Calculated properties

Formula	Space group	Case	Functional	Remark	E_b,p (classical, CC diagram, q = +1 before capture) [eV]	Marcus barrier for valence-band hole capture by the +1 charge state [eV]
monoclinic HfO2	P2_1/c	O-H pair (O_{i}–H_{i}), spin state with total moment 1 μB for defect charge +2 and 0 μB for defect charge +1, metastable form of the defect at charge +1	DFT (r2SCAN)	the pair isn't bound at some charges; one vibration describes it poorly; one charge is only metastable; the host also self-traps holes; from an extrapolated curve; such barriers missed their lab check, and real ones can be far lower	0.30	0.22